DFT results

DFT (r2SCAN) gives hafnium(IV) nitride in C2/m an electron–LO-phonon coupling constant α_e of 0.996, an e⁻ polaron binding energy of 77 meV, an electron effective mass including polaronic renormalisation of 0.68 mₑ and a ⟨ħω_LO⟩ of 76 meV.